Simulation summary

Q: What does HSE06 on r2SCAN geometries give for a Ga atom (bonded to 4 O; 3.87 Å from the defect) at interstitial H (charge +1; as a hydroxyl; nearest metals Ga at 2.3 Å, Ga at 2.7 Å, Zn at 2.7 Å, In at 2.8 Å and Zn at 3.0 Å) in a-InGaZnO₄ obtained at a quenching rate of 270 K ps⁻¹ (remark: such values missed their lab check; a learned potential made the glass)?
A: The quadrupole coupling C_Q of ⁷¹Ga is -14.2 MHz.